First-principles data

According to PET-OMAD-S (machine-learned potential), gray tin (Sn) (P = 2 GPa) has an aggregate compressional wave velocity V<sub>P</sub> of 3.450 km s⁻¹, a polycrystalline transverse sound velocity of 1.735 km s⁻¹ and a Θ<sub>D</sub> (elastic) of 180.2 K. When Sn (I41/amd) at ambient pressure is measured, the transverse speed of sound is 1.7 km/s. When Sn (gray, Fd-3m) at ambient pressure is measured, the Debye temperature is 210 K. When Sn (phase not stated) at ambient pressure is measured, the longitudinal speed of sound is 3.32 km/s (plate (bulk) velocity).
According to DFT-r2SCAN, rock-salt SnAs has an atomic volume of 23.7 Å³ per atom.
At the DFT-PBEsol level, CdZnS2 (space group P-4m2) (at 2 GPa) shows a minimum optical phonon frequency ω<sub>min</sub> at the Γ point (imaginary modes negative) of 59.02 cm⁻¹, a Tr(κ<sub>L</sub>)/3 at 300 K of 13.07 W/m-K, a 300 K lattice thermal conductivity (LTC) transverse to the c axis of 13.65 W/m-K, a c-axis phonon thermal conductivity κ<sub>ph</sub> at T = 300 K of 11.90 W/m-K and a κ<sub>l</sub>,avg (300 K, no isotope scattering) of 13.91 W/m-K.
At the r2SCAN+D3(BJ) level, B1 KCl (P = 2 GPa) shows an orientationally averaged effective hole mass (harmonic average) of 1.496 m_0.
At the PET-OMAD-S (machine-learned potential) level, Ag3 Br4 K1 (space group Pm-3m, No. 221) shows an atomic volume of 25.1 Å³ per atom.
According to PET-MAD-S 1.6 (machine-learned potential), N1 Ta1 W1 (space group P3m1, No. 156) has an atomic volume of 12.8 Å³ per atom.
At the DFT-PBEsol level, face-centered cubic Pd (uniaxial strain ∥ [001]: +2.4%, transverse dimensions constant) shows a calculated band-gap energy of 0.00 eV. As measured, unstrained Pd (Fm-3m) has a band gap of 0 eV (a metal, no gap).
According to PET-OMAD-S (machine-learned potential), ordered CdSe<sub>0.5</sub>Te<sub>0.5</sub> (space group P-4m2, No. 115) has an arithmetic mean of the Voigt and Reuss shear moduli of 13.63 GPa, an E<sub>VRH</sub> of 37.14 GPa, an elastic constant C<sub>11</sub> of 69.22 GPa, an elastic constant C<sub>12</sub> of 27.18 GPa, an elastic constant C<sub>13</sub> of 39.08 GPa and an elastic constant C<sub>33</sub> of 55.86 GPa.